DFT results

According to PBE0-D3(BJ)//ωB97X-D3(BJ), the gas-phase electron-impact dissociative ionization GeCl(NH₂)₃ + e⁻ → Cl⁺ + Ge(NH₂)₃ + 2e⁻ (remark: not checked against measurements) has a thermochemical threshold at 0 K of 17.17 eV.
According to B2GP-PLYP-D3(BJ)//ωB97X-D3(BJ), the gas-phase dissociative ionization e⁻ + NFCl2 → NFCl⁺ + Cl + 2 e⁻ (remark: not checked against measurements) has a thermochemical threshold at 0 K of 12.11 eV.
According to r²SCAN-D4//ωB97X-D3(BJ), gas-phase formation of the bare Ti⁺ ion via e⁻ + Ti(NH₂) → Ti⁺ + NH₂ + 2e⁻ (remark: not checked against measurements) has a thermochemical threshold at 0 K of 10.11 eV.
At the r²SCAN-D4//ωB97X-D3(BJ) level, the gas-phase dissociative electron attachment e⁻ + S(OH)(OiPr) → S(OH)⁻ + OiPr (remark: not checked against measurements) shows a thermochemical threshold at 0 K of 1.16 eV.